Simulation summary

RaSrCrAmO6 (#15) | r²SCAN+U | theoretical VBM–CBM gap: 0.8 eV
Y2CuTiS5 (#36) | r2SCAN | minimum Cu–S interatomic distance: 2.23 angstrom | minimum Ti–S interatomic distance: 2.34 angstrom | minimum Y–S interatomic distance: 2.78 angstrom
NiRhIr (#107) | r2SCAN | density of states at the Fermi energy: 1.21 per eV per atom
HfZrTiNi4As4 (#6) | r2SCAN | occupation n_3d per Ni atom: 8.9 | occupied Ni 3d band center relative to the Fermi level: -2.32 eV | occupation n_4s per As atom: 1.5 | occupied As 4s band center relative to the Fermi level: -12.31 eV | occupation n_4p per As atom: 3.8 | occupied As 4p band center relative to the Fermi level: -4.52 eV